crystal & symmetry & case & method & net spin moment [Bohr magnetons per atom] \\
\hline
FeMnBaP$_{2}$(100) slab & I$\bar{4}$m2 & slab thickness = 5.7 Å & HSE & 1.28 \\
Ni$_{3}$IrB$_{2}$ & - & (100) thin film, ~11 Å thick ({111} of the parent cubic lattice), outermost Ir replaced by Co & EV93 & 0.11 \\
Cr2ZrS4 & C2/m & (001) surface, 10.8 Å film & GGA-PBEsol & 0.86 \\
NdP5 & P21/m & - & HSE & 0.50 \\
VTi$_{2}$Si$_{2}$(100) slab & P4/mbm & slab thickness = 6.4 Å & DFT-LDA & 0.00 \\
Pt$_{4}$Co$_{5}$ & - & (110) thin film, ~11 Å thick ({100} of the parent cubic lattice), outermost Co replaced by Cu & HSE & 1.14 \\
IrFe$_{2}$(110) slab & C2/m & slab thickness = 10.5 Å & r²SCAN & 2.33 \\
Al (aluminum) & - & (0001) thin film, t ≈ 14 Å, outermost Al atoms replaced with Ti & GGA-PBEsol & 0.28 \\